Computed values

Task: estimate the HSE06 (relaxed in HSE06) result for O vacancy in amorphous In–Zn–O with a cation ratio In:Zn of 1:3 (simulation cell of 153 atoms, sample ID 5) (remark: a learned potential made the glass; not checked against measurements; the RPA puts such levels lower in energy).
Answer: E_C − ε(+2/0) with each charge state at its lowest-energy site -0.05 eV

Q: What does optB88-vdW//rev-vdW-DF2 give for the H-elimination step cyclo[C(CH2CH3)CH2CH2CH2CH2]* → cyclo[C(CH2CH3)CH2CH2CH2CH]* + H* on an Co(0001) slab (remark: the same calculation in rev-vdW-DF2 missed its lab check)?
A: The activation barrier relative to the adsorbed reactant is 0.35 eV.

Task: estimate the r²SCAN result for Al on the C site in 4H-silicon carbide in P63mc (2b site, CN = 4 (Si), d_avg = 1.88 Å) (remark: the spin is unsure; this charge state isn't settled).
Answer: m_loc(Al), q = +4, PAW-sphere projection 0.02 μ_B

Q: What does r2SCAN with HSE06 band edges give for C on the Al site in CuAu-I GaAlAs2 (ordered alloy) (remark: this method missed its lab check)?
A: The highest thermodynamically stable charge state is 1 e and the minimum stable charge state is -1 e.

Q: What does GGA-PBEsol give for polar orthorhombic (Pca21) Hf0.5Zr0.5O2 with Mg on 3.12% of the cation sites and compensating vacancies on 1.56% of the O sites ((001) film at +3% biaxial strain, one quasi-random Zr16Hf15MgO63 cell) (remark: not checked against measurements)?
A: The mean static relative permittivity at constant strain is 28.5, the static relative permittivity ε_r along the film normal at constant strain is 29.1, the tr(ε_∞)/3 is 5.22, the ε_aa(0) at fixed strain, a being the long axis is 22.6, the b-axis static k value at fixed strain is 33.7 and the clamped static relative permittivity along the polar axis c is 29.1.

Task: estimate the ωB97M-V/SMD//B3LYP-D4 with no outer waters result for aqueous C2H4O3 (singlet, protonated at alcohol O and carboxyl O; ligand, in any protonation state: glycolate).
Answer: E(HOMO) -10.455 eV, LUMO energy level (E_LUMO, potentially a diffuse state) 0.948 eV, solvation free energy (continuum model) -55.4 kJ/mol and electric dipole moment 5.84 D

Q: What does r2SCAN+rVV10 give for the reaction Zr* + 4 F* + 3 HCl(g) → ZrFCl3(g) + 3 HF(g) at the added Zr atom (originally bonded to 6 F) on β-ZrF4(100) bearing one additional ZrF4 unit (lateral cell area of 1.54 nm²) (remark: this method missed its lab check on which materials etch)?
A: The total reaction energy per atom removed is 2.63 eV.

Task: estimate the ωB97X-D3(BJ) result for gaseous MoF4(OH) (name: tetrafluoro(hydroxo)molybdenum).
Answer: shortest Mo–F bond length (central atom to ligand) 1.810 Å, longest centre–ligand distance r_max(Mo–F) 1.887 Å, Mo–O interatomic distance 1.834 Å, smallest angle between two Mo–F bonds at the same Mo atom 90 degrees, widest F–Mo–F angle 179 degrees and minimum F-Mo-O angle 87 degrees

Q: What does r²SCAN give for a Ga atom (bonded to 5 O; 3.56 Å from the defect) at interstitial H (charge -1; as H on metal; nearest metals Zn at 1.6 Å, Zn at 2.0 Å, Ga at 2.5 Å, In at 3.2 Å and In at 3.2 Å) in amorphous oxide with a metal composition of In:Ga:Zn = 4:2:3 (remark: not checked against measurements; a learned potential made the glass; usually not the lowest form at this charge; without the cell's charged background, about 0.2 eV higher per unit of positive charge; with the core hole its sign may differ)?
A: The Ga 1s binding energy shift without final-state effects, relative to the Ga average in the defect-free film is 0.30 eV and the initial-state Ga 1s core-level binding energy shift relative to the same atom in the defect-free structure is 0.03 eV.

Task: estimate the r2SCAN-D4/SMD//B3LYP-D4 result for F⁻-mediated splitting of VO(OH)2-OVO(OH)2 (V2O5 model cluster) at its V–O bond under aqueous conditions (3 additional explicit waters, etchant concentration 1 mol/L, via initial coordination of the entering group to the metal) (remark: this method missed its lab check; the metal has fewer neighbors than in many solids, so may react far more easily than its film; the metal may hold too few waters; ωB97M-V's barriers on metals are below measured ones; forms with a further bridge, which can be much lower, were left out).
Answer: largest free energy barrier at 25 °C measured from the reactants or any preceding minimum 47.0 kJ/mol and log10 of the Eyring rate constant per bond (s⁻¹) at 25 °C and 1 M etchant 4.6

Q: What does HSE06-D3(BJ)//r2SCAN+rVV10 give for the reaction O-H* + HBpin → O-B(pin)* + H2 (HBpin = pinacolborane) on SiOCH, modeled as methylated amorphous SiO2 with 2.8 Si-CH3 and 1.4 OH per nm² (lateral cell area: 1.45 nm²) (remark: not checked against measurements; one patch of a glass that a learned potential made; the slab may have a lower form)?
A: The energy of the adsorbed products relative to the separated reactants is -1.33 eV, the reaction energy from the separated reactants to the separated products is -1.22 eV and the desorption energy of the gaseous by-product is 0.10 eV.

Task: estimate the PBE0-D3(BJ)/SMD//B3LYP-D4 result for aqueous Si–N bond cleavage in Si(NH2)3-NHSi(NH2)3 (Si3N4 cluster model) by H2O with the assistance of H3PO4 (explicit solvation by 3 further H2O, 1 mol dm⁻³ etchant, by an associative mechanism) (remark: this method missed its lab check; probably overstates the barrier, as another protonated group would leave first; ωB97M-V's Si-N barriers are far below those from measured etch rates).
Answer: activation free energy at 25 °C (largest rise from the reactants or any earlier minimum, on or off the pathway) 44.5 kJ/mol and log10 of the Eyring rate constant per bond (s⁻¹) at 25 °C and 1 M etchant 5.0